Calculated properties

compound; system; theory; remark; result
monoclinic hafnium(IV) oxide; magnesium incorporated on the hafnium sublattice (Mg_Hf), charge -2, atom: Hf with 7 O at 2.00 to 2.30 Å, 3.2 Å from the defect; r2SCAN ΔSCF; "such values missed their lab check, which had only other elements; the frozen core may make Hf's shifts 10 to 20% too large"; "core-level Hf 4f binding-energy shift (relative to the perfect crystal) -0.58 eV; initial-state part of the Hf 4f shift (relative to the perfect crystal) -0.58 eV; final-state (screening) part of the Hf 4f shift (relative to the perfect crystal) 0.00 eV"
monoclinic HfO2(001) on amorphous SiO2; "Hf atom (bonded to 8 O at 2.02 to 2.52 Å; 2.3 Å from the defect's centre; 1.1 Å into the monoclinic HfO2 from the interface) at an O vacancy (charge +2; 1.8 Å into the monoclinic HfO2 from the interface) in a stack"; r2SCAN ΔSCF on HSE06 geometries; "atoms' shifts narrowly missed their lab check; one small model of the interface; atoms move off their sites; the frozen core made Hf's shifts 21% too large in test molecules"; core-level Hf 4f binding-energy shift (relative to the same atom without the defect) 1.28 eV
amorphous HfO₂/amorphous Al₂O₃ heterostructure; "Hf atom (bonded to 1 H at 1.98 Å and 6 O at 2.03 to 2.30 Å; bonded to the added H; 5.7 Å into the amorphous HfO2 from the interface) at interstitial H (charge -1; 4.2 Å into the amorphous HfO2 from the interface) in a stack"; r2SCAN ΔSCF on HSE06 geometries; "atoms' shifts narrowly missed their lab check; one small model of the interface; includes a wider rearrangement of the stack; the frozen core made Hf's shifts 21% too large in test molecules"; core-level Hf 4f binding-energy shift (relative to the same atom without the defect) -0.23 eV